Simulation summary

LDA+SOC run on BeHgS2 in R3m finished: hole mass (harmonic mean over directions) = 0.387 m_e
PBEsol run on Sr3Ga2O6 in #139 finished: hole mass (harmonic mean over directions) = 1.074 m_e, shear modulus (Hill average) = 57.00 GPa, Young's modulus (Hill average) = 148.0 GPa, elastic constant C11 = 179.1 GPa, elastic constant C12 = 136.5 GPa
mBJ run on AgLiCdSiSe2S2 in #1 (remark: doubtful) finished: hole mass (harmonic mean over directions) = 1.260 m_e
MGGAC run on InGaAlAs3 in #156 finished: hole mass (harmonic mean over directions) = 0.253 m_e
N12 run on Au2AsPO8 in #5 (remark: doubtful: it relaxed to a cell whose proportions differ from the given one's by over 8%) finished: hole mass (harmonic mean over directions) = 2.449 m_e, shear modulus (Hill average) = 14.68 GPa, Young's modulus (Hill average) = 37.20 GPa, highest zone-centre vibration of the computed cell = 1022 cm⁻¹, energy of mixing from AuPO4 and AuAsO4 in the C2/c structure = 4.614 meV/atom, Poisson's ratio (Hill average) = 0.267
HSE06 run on FeSi-type osmium monosilicide (remark: doubtful: two programs disagree under PBEsol) finished: hole mass (harmonic mean over directions) = 0.791 m_e
r2SCAN run on zinc metagermanate in #72 (remark: doubtful) finished: hole mass (harmonic mean over directions) = 1.535 m_e
PBEsol run on BaSrBi2O5 in #62 finished: hole mass (harmonic mean over directions) = 1.721 m_e, energy of mixing from Sr2Bi2O5 and Ba2Bi2O5 in the Pnma structure = 4.092 meV/atom
r2SCAN run on RbKMn2F6 in I-42m (remark: not the ground state; doubtful) finished: hole mass (harmonic mean over directions) = 1.168 m_e
mTASK run on BaSe2S in #113 finished: hole mass (harmonic mean over directions) = 1.703 m_e
HSE03 run on RbTiSe2 in #15 (remark: doubtful) finished: hole mass (harmonic mean over directions) = 3.936 m_e
r2SCAN+D3(BJ) run on Bi2Sb4Se3Te6 in #8, two-dimensional structure, 2 layers finished: hole mass (harmonic mean over directions) = 0.459 m_e
TASK run on Mg5STeSe3 in Cm finished: hole mass (harmonic mean over directions) = 0.707 m_e
LDA run on AsSe2 in #5, two-dimensional structure, 1 layer finished: hole mass (harmonic mean over directions) = 0.440 m_e
LDA run on CsRbMgFeH6 in #156 (remark: doubtful) finished: hole mass (harmonic mean over directions) = 8.557 m_e
rev-vdW-DF2 run on β-PbO in Pbcm (remark: doubtful) finished: hole mass (harmonic mean over directions) = 2.203 m_e